Computed values

one P atom on free-standing monolayer h-BN with a four-atom hole (one N and its three neighbours) | rev-vdW-DF2 on r²SCAN+rVV10 geometries (remark: barely checked against measurements; bonds of the sheet break open) | ΔE vs a pristine-sheet adatom (deepest site) -7.35 eV
one Mo atom on suspended single-layer 1T-HfSe2 with a closest-spaced pair of V_Se, one per face | HSE06+rVV10 on r²SCAN+rVV10 geometries (remark: the same calculation in r2SCAN+rVV10 missed its lab check; the empty opening is metastable) | relative energy of the deepest site (zero: adatom on pristine sheet) -1.18 eV
one Sr atom on free-standing monolayer 1T-SnS2 with one S vacancy in the upper face | rev-vdW-DF2 on r²SCAN+rVV10 geometries (remark: the same calculation in r2SCAN+rVV10 missed its lab check; the highest hop lies on one face, not in the crossing) | energy relative to an adatom on the pristine sheet at the transition state for passing through 0.51 eV
free-standing h-BN monolayer with one B vacancy and one Cr adatom, at 2% biaxial tensile strain | r²SCAN+rVV10 (remark: this method missed its lab check) | relative energy of the deepest site (zero: adatom on pristine sheet) -8.92 eV | energy relative to an adatom on the pristine sheet at the transition state for passing through -7.65 eV
isolated Pb atom on defective free-standing ML 1H-MoSe2 (one V_Se, upper Se sublayer) | RPBE on r²SCAN+rVV10 geometries (remark: the same calculation in r2SCAN+rVV10 missed its lab check) | relative energy of the deepest site (zero: adatom on pristine sheet) -1.86 eV | energy relative to an adatom on the pristine sheet at the transition state for passing through 4.53 eV